Simulation summary

| Crystal | Symmetry | Case | Theory | Remark | Result |
|---|---|---|---|---|---|
| VN (vanadium nitride) | #187 | Hf diffusion by exchange with a vacancy, substituting for V, as a complex with a vacant V site | PBEsol on r²SCAN geometries | the same calculation in r2SCAN missed its lab check; a structure wasn't relaxed in its final electronic state | activation energy for diffusion with a frozen-in vacancy concentration 2.08 eV |
| surface-bound F atom on Al-terminated NiAl(100) | - | - | rev-vdW-DF2 | this method missed its lab check | binding energy to the surface (negative if bound) -6.03 eV; reaction energy of formation from gaseous HF and gaseous H$_2$ -2.14 eV |
| amorphous In-Ga-Zn-O (In:Ga:Zn = 3:2:1) | - | O atom (bonded to 2 In, 1 Ga and 1 Zn; 3.93 Å from the defect) at interstitial H (charge -1; as a hydroxyl; nearest metals Ga at 2.4 Å, Ga at 2.5 Å, In at 2.6 Å, In at 2.9 Å and Ga at 3.3 Å) | LAK on r²SCAN geometries | such values missed their lab check; a learned potential made the glass; metals trap two of the electrons, and in HSE06 such forms are almost never as stable as charge +1 | ¹⁷O C_Q 2.95 MHz |
| m-HfO$_2$(010) clad between Mo(110) electrode layers | - | Mo atom (bonded to 1 N at 2.08 Å and 9 Mo at 2.60 to 3.19 Å; bonded to the added N; in the electrode's outer plane) at N on O's site (1.4 Å outside the electrode's outer plane) in a stack | LAK ΔSCF on r²SCAN geometries | atoms' shifts narrowly missed their lab check; one small model of the interface | Mo 3d5/2 BE (vs. E$_F$, calibrated to one measured line) 227.88 eV; ΔBE of Mo 3d (reference: mean line inside the electrode, defect absent) -0.30 eV |
| Ru (ruthenium) | #194 | ordered alloy formed by replacing 1 out of every 16 Ru atoms with Cr, P-6m2 Ru$_{15}$Cr cell, zero net charge, [0001] tensile loading, transverse and shear stresses relaxed | DFT (r2SCAN) | - | energy relative to the unstrained structure at 15% tensile strain 328.3 meV atom⁻¹ |
| In-Ga-O in the amorphous phase (In:Ga at. ratio 1:5) | - | O atom (bonded to 1 In and 2 Ga; 3.70 Å from the defect) at an O vacancy holding two H (charge 0; as two H on metals; the missing O was bonded to 1 In and 2 Ga; nearest metals Ga at 2.0 Å, In at 2.0 Å, Ga at 2.4 Å, Ga at 3.0 Å and Ga at 3.2 Å) | LAK on r²SCAN geometries | such values missed their lab check; a learned potential made the glass | ¹⁷O C_Q 4.94 MHz |
| otherwise clean AlSb(110) | - | reaction C2H5* → H* + C2H4(g) (β-hydride elimination; the group's β H atom goes to a surface Sb atom that is bonded to its site) at two bonded surface atoms (Al-C2H5 and bare Sb), 1.61 nm² cell | transition-state theory on rev-vdW-DF2//r²SCAN+rVV10 | not checked against measurements; the products lie above the transition state | lg(k/s⁻¹) at 400 °C 0.5; lg(k/s⁻¹) at 550 °C 2.8; lg(k/s⁻¹) at 700 °C 4.4 |
| Ge dangling bond with two Ge and one O back bonds near the Ge(001)/HfO$_2$ interface | - | 0.4 Å into the Ge from interface 2, the lower (001) face of Ge against HfO2, total charge 0, reaction: Ge-H + H′2 → Ge-H′ + HH′ | DFT (r2SCAN) | one path at one site in one model; an end point may not be fully relaxed; the path dips below its start; not checked against measurements | reactant-state energy measured from the neutral passivated site and a gas-phase H$_2$ molecule at infinite separation 0.55 eV |
| oxygen vacancy near the HfO$_2$/GaN(0001) interface | - | 3.5 Å inside the a-HfO$_2$ layer, measured from interface 2 with the N-face (000-1) of GaN, site bonded to 4 Hf atoms | TASK | one site in one model; a metastable level in HSE06; the same calculation in HSE06 missed its lab check | E(+1/0) − E$_V$, with E$_V$ of GaN 3.04 eV |
| In-Zn-O in the amorphous phase (In:Zn at. ratio 5:1) | - | In atom (bonded to 5 O; 2.47 Å from the defect) at interstitial H (charge +1; as a hydroxyl; nearest metals In at 2.5 Å, In at 2.6 Å, In at 2.7 Å, In at 2.8 Å and In at 3.2 Å) | DFT (r2SCAN) | such values missed their lab check, which had only other elements; a learned potential made the glass | ¹¹⁵In NQCC (C_Q) 295 MHz; electric field gradient asymmetry parameter 0.74 |
| Se-substituted 4H-SiC (P63mc, 6.25% of C atoms replaced, dopant density 3.0×10²¹ cm⁻³) | - | neutral dopant in a periodic supercell, hexagonal site with 4 Si neighbors, undoped r2SCAN lattice parameters, 3m site symmetry, without SOC | TASK on r²SCAN geometries | not checked against measurements; the structure may be peculiar to so small a cell; another form is close in energy, and other methods may prefer it; the conduction band edge is ill-defined | energy shift on doping of the lowest component of the split conduction band minimum -2.885 eV; spectral weight (split conduction band edge, lowest level) 11 %; shift of the second-lowest split CBM level upon doping -0.344 eV; spectral weight of the second-lowest CBM-derived level 16 %; doping-induced conduction band edge shift ΔE$_c$ for the third split level from the bottom -0.047 eV; SW of the third-lowest conduction-band-edge sublevel 44 % |
| amorphous In-Ga-Zn-O (In:Ga:Zn = 10:1:1) | - | In atom (bonded to 6 O; 3.84 Å from the defect) at an O vacancy with one H 3.1 Å away (charge -1; as H on metal; the missing O was bonded to 4 In; the metals nearest to the vacant site are In at 1.7 Å, In at 1.9 Å, In at 2.2 Å, In at 3.1 Å and In at 3.7 Å) | DFT (r2SCAN) | such values missed their lab check, which had only other elements; a learned potential made the glass; it may ionize in a larger cell; metals trap two of the electrons, and in HSE06 such forms are almost never as stable as charge +1 | ¹¹⁵In NQCC (C_Q) -137 MHz; electric field gradient asymmetry parameter 0.89 |
| the gas-phase protolysis Hf(CH3O)3(OH) + H2O → Hf(CH3O)2(OH)2 + CH3OH | - | - | ωB97M-V//ωB97X-D3(BJ) | - | Eckart κ(T) for the highest transition state at T = 100 °C 1; Eckart κ(T) for the highest transition state at T = 200 °C 1; Eckart κ(T) for the highest transition state at T = 300 °C 1; Eckart κ(T) for the highest transition state at T = 400 °C 1 |
| zinc-blende gallium phosphide | #216 | H at an interstitial site next to O at the P position ($\mathrm{H_{i}}$–$\mathrm{O_{P}}$), charge +1, spin 1/2, about Cs symmetry, nucleus: Ga with 1 H at 2.19 Å and 3 P at 2.33 to 2.34 Å, with the most spin | DD-PBE0 on HSE06 geometries | this charge is never the stable one | net unpaired spin inside the atomic Voronoi polyhedron 0.265 electrons |
| bixbyite In2O3 | Ia-3 | Te on O's site, net spin 0 μB at charge +4 and 1 μB at charge +3 | DD-r²SCAN | it has rearranged away from the named sites; one charge is never the lowest (negative U); the host also self-traps holes; from an extrapolated curve; such barriers missed their lab check, and real ones can be far lower | E$_b$ (Marcus), hole capture, q = +3 0.28 eV |
| monoclinic hafnium oxide | - | Zr at the Hf position next to S at the O position (ZrHf–SO), charge +1, spin 1/2, on the O site with 3 Hf at a mean 2.08 Å, about C1 symmetry, nucleus: O with 1 Zr at 2.06 Å and 2 Hf at 2.10 to 2.15 Å, 3.0 Å from the atom with the most spin | r²SCAN on HSE06 geometries | this charge is never the stable one | ¹⁷O quadrupole coupling constant 1.53 MHz; net unpaired spin inside the atomic Voronoi polyhedron 0.027 electrons |
| zinc-blende ZnS | #216 | S on the Zn site (SZn), spin-polarized, total moment 0 μB at charge state +2 and 1 μB at charge state +1 | HISS | the spin is unsure; this method missed its lab check | (+2/+1) defect level above the top of the valence band 0.56 eV; (+2/+1) defect level below the bottom of the conduction band 3.36 eV |
| the reaction AlCl2* → AlCl* + Cl* on Al/Cu-terminated η2-CuAl(001) (axes b < c < a) | - | - | r²SCAN+rVV10//rev-vdW-DF2 | this method puts whole depositions too far uphill | surface reaction energy ΔE, each adsorbate in its own cell 0.17 eV |
| the reaction Mo2N(s) + MoO2Br2(g) → MoBr2(s) + MoO2(s) + MoN(s) | - | - | rev-vdW-DF2 | this method missed its lab check, putting depositions too far uphill | ΔE$_{elec}$ of reaction -2.52 eV; ΔG at 200 °C with each gas at 1 bar -1.26 eV; ΔG at 300 °C with each gas at 1 bar -1.01 eV; ΔG at 400 °C with each gas at 1 bar -0.76 eV |
| gas-phase reaction MoH2Cp2 + Si(OCH3)(OSiH3)3 → MoH(CH3O)Cp2 + SiH(OSiH3)3 | - | second reactant: a molecular model of a methoxy group; surface modeled: silica | PW6B95-D3(BJ)//ωB97X-D3(BJ) | not checked against measurements | Δ$_r$H(298 K) 132.2 kJ mol⁻¹ |
| sp²-bonded amorphous BN | - | reaction B-N + HCl → B-Cl + H-N of one molecule with one B-N bond, attack at the B of one BN3 unit, 1.44 Å bond taken as typical, leaving N shared by 3 B at 110° and 119° to this bond | PBE0-D3(BJ) on r²SCAN+rVV10 geometries | the glass is a bond-switching model | calculated electronic gap of the cell at k = 0 before the gas molecule enters 4.03 eV; calculated E$_g$ (supercell, Γ, pre-reaction complex) 4.05 eV; calculated Γ-point band gap of the product supercell 4.02 eV |
| Mn substituting for Al at the coincidence interface of NiAl(110) with Ta-terminated WC-type TaN(0001) | - | one solute atom per 1.51 nm², matched at 13:20 surface cells, rotated by 16.1°, TaN strained by 1.5% and -0.6% | RPBE | not checked against measurements; an idealized interface, with no sites tried inside the TaN | energy change on moving the solute from a substitutional site in bulk NiAl to the most stable segregation site -0.34 eV |
| m-zirconia | - | O vacancy defect next to Mg at the Zr position (VO–MgZr), charge -1, spin 1/2, on the O site with 3 Zr at a mean 2.09 Å, about C1 symmetry, nucleus: Mg with 6 O at 2.04 to 2.36 Å, part of the defect, 4.22 Å from the atom with the most spin | hybrid DFT (HSE06) | - | C$_Q$(²⁵Mg) 7.95 MHz; asymmetry parameter η 0.08; net unpaired spin inside the atomic Voronoi polyhedron 0.052 electrons; s-projected spin magnetization within the atom's PAW sphere 0.001 electrons; l = 1 component of the spin population in the atom's PAW sphere 0.001 electrons; atomic d spin population ρ$_d$ (PAW sphere) 0.001 electrons |
| first transition state along the NH$_3$-mediated Ge–Si hydrolysis pathway of an aqueous GeH$_2$(OH)-SiH$_3$ cluster representing SiGe | - | 3 further explicit waters, etchant at 1 mol/L, direct path with no adduct; at this point: Ge-O forms, Ge-Si breaks and H transfer | B3LYP-D4/C-PCM | - | interatomic distance r(Ge-Si) for the bond to the departing group 3.425 Å; magnitude of the imaginary vibrational frequency 65 cm⁻¹; interatomic distance r(Ge-O) for the developing bond 1.842 Å; angle between the incoming and leaving groups at the reaction center 173 degrees |